Simulation summary

Ga$_2$Se$_5$ (C2/m, #12), interstitial F atom ($\mathrm{F_{i}}$)
functional: r2SCAN+rVV10, against HSE06's band edges
donor level below the CBM: 1.56 eV
E$_A$ − E$_V$: 0.29 eV
depth of the defect's deepest level from the nearer band edge: 0.29 eV